Computed values

According to r2SCAN meta-GGA, Si(111) with a Ta5Si3 overlayer has an interfacial energy γ of 1.37 J/m2.
At the r²SCAN+rVV10 level, Tl5Cd6Sn2Te5F11 (space group P-4m2) (no spin) shows a volume per atom of 23.7 Å3/atom.
At the r2SCAN meta-GGA level, Mn3Fe2CoNi3 (space group P4mm) shows a ρ of 7.80 g cm⁻³, an E_compound − E_competing phases of 22 meV/atom, a cohesive energy of 4.42 eV/atom and a total DOS at the Fermi energy of 0.53 per eV per atom.
At the r²SCAN+rVV10 level, Al2Si8C9O (space group P2_1) shows a ρ of 3.19 g cm⁻³, an E_compound − E_competing phases of 54 meV/atom and a cohesive energy of 6.43 eV/atom.
At the r²SCAN+rVV10 level, Pt(100) (Fm-3m) on NbN(10-11) (P-6m2), fit 4 shows an interface separation energy of 5.35 J/m2, a shortest distance across the interface of 2.61 Å and a contact potential difference of 2.23 eV.
At the HSE06 + SOC level, the AlxGa1−xN (x = 0.125)–AlN heterointerface (substrate: AlN(0001)) (remark: this method failed a lab check: barrier for holes) shows a VBM of the first layer relative to the second layer of 0.778 eV.
At the r²SCAN+rVV10 level, AlF3(0001) (R-3c) on CdF2(111) (Fm-3m), fit 2 shows an interface separation energy of 1.25 J/m2, a shortest distance across the interface of 1.73 Å and an interface dipole of 3.28 eV.
According to r²SCAN+rVV10 with HSE06 band edges, Nb2O5(001) (C2/c) on a ScAlN2(010) (Pmc2_1) [wurtzite (10-10)] substrate has a VBM of the film relative to the substrate of -1.20 eV and a CBM of the film relative to the substrate of -1.30 eV.